| crystal | space group | case | theory | remark | result |
|---|---|---|---|---|---|
| diamond cubic Si | Fd-3m | S on Si's site next to S on Si's site, charge +1, spin 1/2, about D3d symmetry, nucleus: Si with 4 Si at 2.35 to 2.36 Å, 4.51 Å from the atom with the most spin, mean of 6 alike | DD-PBE0 on HSE06 geometries | probably depends on the cell's size; sensitive to the k-mesh | net spin on the atom (in its Voronoi cell) 0.002 electrons |
| AlRu | Pm-3m, #221 | N_i-O_i defect pair, CsCl type structure, 108-site supercell, 2.42 Å apart, sharing 1 host neighbour, N beside 2 Al and 4 Ru, O beside 2 Al and 2 Ru | r2SCAN meta-GGA | - | change in the relaxation volume on pairing 0.8 Å³; largest displacement of a host atom 0.38 Å; Bader charge of N -1.66 e; shortest N-Al distance 1.81 Å; Bader charge of O -1.39 e; shortest O-Al distance 1.77 Å |
| gaseous Ge(OH)(iPr-amd) | - | name: (N,N'-diisopropylacetamidinato)(hydroxo)germanium | G0W0@ωB97X-D3(BJ)//ωB97X-D3(BJ) | not checked against measurements | binding energy of occupied level 21 (counted from the highest, with levels of like energy grouped) 20.4 eV; binding energy of occupied level 22 (counted from the highest, with levels of like energy grouped) 22.5 eV; binding energy of occupied level 23 (counted from the highest, with levels of like energy grouped) 23.7 eV; binding energy of occupied level 24 (counted from the highest, with levels of like energy grouped) 23.8 eV; binding energy of occupied level 25 (counted from the highest, with levels of like energy grouped) 25.2 eV; binding energy of occupied level 26 (counted from the highest, with levels of like energy grouped) 27.0 eV |
| bixbyite In2O3 | Ia-3 | As on O's site, net spin 0 μB at charge +5 and 1 μB at charge +4, in a metastable form at charge +5 | r2SCAN + one-dimensional multiphonon theory with HSE06 coupling | it has rearranged away from the named sites; one charge is never the lowest (negative U); an unsure charge correction; one vibration describes it poorly; from an extrapolated curve; other routes probably dominate; such values missed their lab check badly, and real capture can be far faster | direct multiphonon capture cross-section at 300 K (electron capture at charge +5) 7.2e-18 cm² |
| outward diffusion of F at the Si-terminated IrSi(011) surface | - | axes b < a < c, the most weakly bound atom of an adsorbed layer of 5.1 F atoms/nm² (4 per cell), with the others left on the surface, from its most stable site 2.15 to 4.3 Å deep to that up to 2.15 Å deep | rev-vdW-DF2 | not checked against measurements; a whole plane shifted sideways, so it may depend on the slab's size | overall barrier (without zero-point energy) 0.64 eV; zero-point correction to the barrier -0.02 eV; rate prefactor (300 °C) 6e+12 s⁻¹ |
| O-site F dopant in amorphous InGaZnO (In/Ga/Zn = 3/2/1) | - | host O site with Ga/Zn/In/In neighbours originally at 1.88/1.98/2.36/2.58 Å | HSE06 (relaxed in HSE06) | a learned potential made the glass; not checked against measurements; one site in one model | Fermi level, counted upwards from the conduction band minimum, at which the ion takes two electrons and parts into a neutral O vacancy and a distant ion (charge +1) 0.85 eV |
| freestanding (100)-oriented film of SnO2 in the α-PbO2 structure (Pbcn, 3 cation layers thick) | - | indices based on a 4.7 × 5.7 × 5.2 Å unit cell, bare surfaces | r2SCAN+rVV10 | not checked against measurements | surface stress along the cell's 5.23 Å edge (positive if tensile) -2.67 N/m; surface stress perpendicular to the cell's 5.23 Å edge (positive if tensile) -1.20 N/m; magnitude of the shear surface stress along the cell's 5.23 Å edge 0.00 N/m |
| clean m-ZrO2(001) | - | reacted EtOH (split into C2H5O (on Zr) and H (on O)), areal coverage of 0.93 per square nanometer | r2SCAN on r2SCAN+rVV10 geometries | the surface is metastable, as it has a lower form; other products may be lower | shift of the vacuum level by the adsorbate (relative to the adsorbate-free surface) -0.25 eV |
| clean Ta(110) surface | - | adsorbed product of the step OMe* → H2C=O* + H* (earlier: OMe is adsorbed alone), areal coverage of 0.81 per square nanometer | r2SCAN on r2SCAN+rVV10 geometries | the product may have lower forms | work function with the adsorbate 4.59 eV |
| zinc-blende ZnSe | F-43m | vacancy of Zn, in its lowest form at each charge | HSEsol | not checked against measurements | transition level above valence band (0/-1) 0.57 eV; pressure coefficient of the transition level's height above the valence band (0/-1) -74 meV/GPa; pressure coefficient of the transition level's depth below the conduction band (0/-1) 141 meV/GPa |
| aqueous cleavage of the Si-O bond of Si(OH)3-OAl(OH)3⁻ (a cluster model of a silicate of Al) by water (helped by H3PO4) | - | microsolvated by 3 extra waters, 1 mol/L etchant, associative route | ωB97M-V/SMD//B3LYP-D4 | this method missed its lab check; includes the metal's uptake of water; the metal may hold too few waters; forms with a further bridge, which can be much lower, were left out | electronic energy of the reactant complex relative to the separated reactants -96.6 kJ/mol; electronic energy of the first transition state relative to the separated reactants (Si-O forms and H transfer) -20.6 kJ/mol; electronic energy of the second intermediate relative to the separated reactants (adduct) -52.9 kJ/mol |
| θ-Al2O3 | - | nearest-neighbor N_O–H_i pair, charge 0, at a 3-fold site of O, Cs symmetry, local vibrational mode: the 2nd highest of 2, a bend or wag of H across its bond to N | r2SCAN meta-GGA | may lie within the host's longitudinal optical band | share of the mode's kinetic energy (on the defect's H) 0.72; share of the mode's kinetic energy (on the defect's N) 0.15; share of the mode's kinetic energy (on an Al 1.82 Å from the defect's N) 0.02 |
| gaseous Si2Me6 | - | name: hexamethyldisilane | binary-encounter-Bethe (BEB) theory on G0W0 levels//ωB97X-D3(BJ) | not checked against measurements | total electron-impact ionization cross section at 10 eV 0.214 Å²; total electron-impact ionization cross section at 12 eV 1.20 Å²; total electron-impact ionization cross section at 15 eV 3.98 Å²; total electron-impact ionization cross section at 20 eV 10.7 Å²; total electron-impact ionization cross section at 30 eV 19.7 Å²; total electron-impact ionization cross section at 50 eV 26.2 Å² |
| 4H-SiC | - | nearest-neighbor As_Si–H_i pair, at a hexagonal (h) Si lattice site, total spin moment 0 μB in the +2 charge state and 1 μB in the +1 charge state, a metastable rather than ground state in the +1 charge state | DD-r2SCAN | one charge is never the lowest (negative U); the pair isn't bound at some charges; from an extrapolated curve; such values missed their lab check | relaxation energy (charge +1, from the geometry of charge +2) 1.49 eV |
| zinc-blende CdTe | F-43m | vacancy of Cd next to a vacancy of Cd, charge -2, atom: Te with 3 Cd at 2.77 to 2.80 Å, 2.6 Å from the defect | r2SCAN meta-GGA | - | Bader charge of Te (ground state) -0.54 e; change in the Bader charge of Te (from the perfect crystal) 0.06 e |
| diffusion of S along the (10-13)[1-210] symmetric tilt GB in hcp Ru | - | - | RPBE | the same calculation in r2SCAN missed its lab check | activation energy including any defect formation (along [1-210]) 1.88 eV; activation energy including any defect formation (along [30-3-2]) 3.23 eV; activation energy in the easiest direction minus the bulk's -0.88 eV; activation energy in the easiest direction minus the bulk's, plus the segregation energy -2.13 eV |
| the gas-phase ligand exchange Mo(CH2CHCH2)Cp(CO)2 + SiH(CH3)3 → MoHCp(CO)2 + Si(CH2CHCH2)(CH3)3 | - | - | transition-state theory with Eckart tunneling on PW6B95-D3(BJ)//ωB97X-D3(BJ) | not checked against measurements | log10 of the rate constant in cm³ molecule⁻¹ s⁻¹ (100 °C, high-pressure limit) -39.5; log10 of the rate constant in cm³ molecule⁻¹ s⁻¹ (200 °C, high-pressure limit) -34.4; log10 of the rate constant in cm³ molecule⁻¹ s⁻¹ (300 °C, high-pressure limit) -31.1; log10 of the rate constant in cm³ molecule⁻¹ s⁻¹ (400 °C, high-pressure limit) -28.8 |
| interstitial F at the coincidence interface of B20 CoSi(001) with Ru(0001) | - | areal solute density 1/0.96 nm⁻², commensurate 5:15 surface cells, θ = 11.6°, ε(Ru) = 2.5%, -1.4% | DFT (PBEsol) | not checked against measurements; an idealized interface, with no sites tried inside the Ru; the interface was relaxed in a higher electronic state | segregation energy from an interstitial site in bulk CoSi (negative if bound) (most stable site) -2.45 eV |
| clean anatase TiO2(101) | - | C atom (bonded to 3 H and C; one of 3 alike) of intact adsorbed GaEt3, areal coverage of 0.86 per square nanometer | PBEsol ΔSCF on r2SCAN+rVV10 geometries | not checked against measurements | core-level C 1s binding-energy shift (relative to C bonded to 3 H and C in gaseous GaEt3) -0.85 eV |
| aqueous-phase scission of the indium–phosphorus bond in In(OH)2(H2O)-PH2 (a molecular model for InP) by the OH⁻ ion | - | 1 further explicit water, etchant at 1 mol/L, a second alternative to the lowest path found, hydrolysis | ωB97M-V/C-PCM//B3LYP-D4 | this method missed its lab check; the metal has fewer neighbors than in many solids, so may react far more easily than its film; the metal may hold too few waters; with so few waters the barrier may be far off; ωB97M-V's barriers on metals are below measured ones | Gibbs energy barrier at 25 °C (largest rise from the reactants or any minimum reached first) 134.9 kJ/mol |
| GeO2 on (001)-oriented Ge | - | O atom (bonded to 2 Ge at 1.75 to 1.78 Å with an angle of 135°; 3.6 Å from the defect's centre; 0.8 Å into the amorphous GeO2 from the interface) at a Ge dangling bond (backed by three Ge) (charge -1; 1.3 Å into the Ge from the interface) in a stack | PBEsol ΔSCF on HSE06 geometries | atoms' shifts narrowly missed their lab check; one small model of the interface | core-level O 1s binding-energy shift (relative to the mean line inside the amorphous GeO2 without the defect) -1.47 eV; initial-state part of the O 1s shift (relative to the mean line inside the amorphous GeO2 without the defect) -0.64 eV; final-state (screening) part of the O 1s shift (relative to the mean line inside the amorphous GeO2 without the defect) -0.83 eV |
| Si-terminated C49-TiSi2(021) surface with one Si atom of its top plane replaced by Ni | - | axes a < c < b, Ni relaxes off the site | BEEF-vdW on rescaled rev-vdW-DF2 geometries | the same calculation in rev-vdW-DF2 missed its lab check on pure metals; the real surface would probably be partly covered by its own adatoms; reference state: not fully relaxed | segregation energy (from the like site 5.4 Å deep, negative if this site is favored) -0.09 eV |
| Bi/K co-doped perovskite BaTiO3 (1 Bi_Ba + 1 K_Ba per 8 f.u.) | - | lowest-energy config. found, zero-stress cell, s.g. Cm, pc axes a ≤ b ≤ c, monodomain, const. strain, 0 K | DFT (PBEsol) | the same calculation in r2SCAN+rVV10 missed its lab check; functionals give different space groups; the cell is polar, so this may be a frozen ferroelectric's response | permittivity between fields of ±1 MV/cm (along b) 142; polarization induced by 1 MV/cm (along b, in the stiffer sense) 11.18 μC/cm²; energy density stored at 1 MV/cm (along b, in the stiffer sense) 4.28 J/cm³; polarization induced by 1 MV/cm (along b, in the softer sense) 13.82 μC/cm²; energy density stored at 1 MV/cm (along b, in the softer sense) 4.50 J/cm³ |
| clean Mo(110) surface | - | band of the C-H stretch of CH3 bonded to three Mo (one mode per cell) at the reacting site after the step GaMe3 → GaMe2* + Me*, 1.1 nm² surface cell | DFT (PBEsol) | not checked against measurements; the product may have lower forms | infrared intensity (per cell, field normal to the surface) 0.0 km/mol |
| α-cristobalite SiO2(101) with an F coverage of 4.9 nm⁻² | - | ligand transfer F* + ZrCl4 → Cl* + ZrFCl3, which hands Cl to a top Si atom (originally bonded to 3 O and 1 F), 1.63 nm² supercell | ωB97M-V//r2SCAN+rVV10 | not checked against measurements | adsorption energy before reaction (negative if bound) -0.49 eV; reaction energy (from the separated reactants to the separated products) 0.28 eV; reaction energy (from the separated reactants to the adsorbed products, before desorption) -0.23 eV; desorption energy of the gaseous product 0.52 eV |
| the reaction CHCCHCHCCH2C* → CHCCHCHC* + CH2C* on Ir(100) | - | - | optB88-vdW//rev-vdW-DF2 | not checked against measurements | reaction energy (each species adsorbed separately) 0.26 eV |
| Ca-doped antipolar orthorhombic Pbca ZrO2 with 6.25% Ca on the cation sites and 3.12% charge-compensating O vacancies on the O sites | - | coherent with the (001) plane of the polar phase at +2% biaxial strain, in its own most stable orientation, one SQS supercell (Zr30Ca2O62) | r2SCAN meta-GGA | not checked against measurements; the polar phase is strongly distorted | energy relative to the polar Pca21 film -32.6 meV per formula unit |
| AlNb3 | Pm-3n, #223 | free-standing wire, 0.45 nm across and running along [111],, 8 atoms/cell, cell formula Al2Nb6, 300 K, I ∥ wire axis | r2SCAN meta-GGA | not checked against measurements; partly reconstructed from the ideal cut; magnetic here, unlike the bulk, perhaps spuriously; functionals differ widely on its moments; another spin state competes; another spin state is nearly tied, and may conduct very differently | ballistic conductance (Fermi level shifted by -0.2 eV) 0.670 G₀; ballistic conductance (Fermi level shifted by -0.1 eV) 0.248 G₀; ballistic conductance (Fermi level shifted by +0.1 eV) 0.251 G₀; ballistic conductance (Fermi level shifted by +0.2 eV) 0.531 G₀ |
| interstitial H near the interface of SiO2 on Si0.75Ge0.25(110) strained to Si | - | 9.5 Å into the Si0.75Ge0.25 from interface 2, bonded to 2 Si at charge +1, bonded to 1 Si at charge -1 | TASK | one site in one model; shallow levels aren't counted | stable charge with the Fermi level at the VBM of Si0.75Ge0.25 1 e; stable charge with the Fermi level at the CBM of Si0.75Ge0.25 -1 e |
| monoclinic (P21/c) HfO2 with Ga on 9.38% of the cation sites and V on 9.38% of the cation sites | - | stress-free, one quasi-random Hf26Ga3V3O64 cell | r2SCAN+rVV10 | not checked against measurements | energy relative to the polar Pca21 phase -39.6 meV per formula unit |
| ordered Ga0.25Al0.75P | P-43m, #215 | point defect C_i, ordered alloy | r2SCAN with HSE06 band edges | a lower state may be missing; a charge may not be stable | transition level above valence band (+2/+1) 0.21 eV; transition level below conduction band (+2/+1) 2.09 eV; transition level above valence band (0/-1) 1.86 eV; transition level below conduction band (0/-1) 0.45 eV; transition level above valence band (-1/-2) 2.07 eV; transition level below conduction band (-1/-2) 0.24 eV |
| non-crystalline In–Ga–Zn oxide with [In]:[Ga]:[Zn] = 1:4:1 | - | Zn atom (neighbours O at 1.92, 2.00, 2.05 and 2.07 Å; nearest metal Ga at 2.95 Å; 2.9 Å from the defect) at interstitial H (charge +1; as a hydroxyl; nearest metals Zn at 2.5 Å, Ga at 2.6 Å, In at 2.6 Å, Ga at 2.8 Å and Ga at 2.8 Å) | HSE06 on r2SCAN geometries | such values missed their lab check; a learned potential made the glass; includes a lasting rearrangement of the glass; the sign means little, as η is near 1 | quadrupole coupling C_Q of ⁶⁷Zn -25.0 MHz; field-gradient asymmetry η 0.86 |